Simulation summary

1. Ba1 O6 Sr1 Ti1 Zr1 [No. 216], -2.4% biaxial strain parallel to (001): hybrid DFT (HSE06) calculated energy gap 4.0 eV
2. HfZrSi2O8 [I-4m2]: DFT-PBEsol lattice parameter a 6.590 Å, c-axis lattice parameter 5.973 Å, density 5.812 g/cm3, ⟨dNN⟩ 1.713 Å
3. HfZrGe2O8 [I-4]: DFT-PBEsol (remark: doubtful) harmonic average of the effective mass of holes over crystal directions 1.394 m0
4. AuCd3 intermetallic [No. 221], +0.8% biaxial strain parallel to (001): DFT-PBEsol density 11.54 g/cm3, ⟨dNN⟩ 2.996 Å, shortest Cd–neighbor distance in the first coordination shell 2.996 Å, distance from Cd to its farthest first-shell neighbor 3.029 Å, relative change in the (001) interplanar spacing -1.389 % [measured: unstrained AuCd3 (Cu3P type, P63cm): density 10.88 g/cm³ (X-ray density, X-ray diffraction)]